We ran r2SCAN meta-GGA on In substituting for Al in Hf3AlN (Cmcm) (1 in 6) and found that its energy of substitution is 0.54 eV.